Simulation summary

Crystal; Method; Result
cubic titanium carbide (100) on a cubic calcium sulfide (100) substrate; r2SCAN+rVV10; "shortest distance across 2.98 Å; interface dipole 0.635 eV"
junction between gallium arsenide and GaAs₀.₆₂₅P₀.₁₂₅Sb₀.₂₅ on GaAs(001); HSE06 + spin-orbit coupling; "electron barrier from the first layer into the second 0.0919 eV; hole barrier from the first layer into the second -0.329 eV; computed first layer's gap 1.30 eV; computed second layer's gap 1.07 eV"
corundum-type chromia(0001) on a rhombohedral SnSb₂Te₄(0001) substrate; r2SCAN+rVV10; "work of separation 0.486 J/m²; shortest distance across 2.81 Å; interface dipole -0.0505 eV"
P63/mmc Mg(0001) on I4/mmm Y2BiO2(103); r2SCAN+rVV10; "work of separation 0.982 J/m²; shortest distance across 2.02 Å; contact potential 0.0854 eV"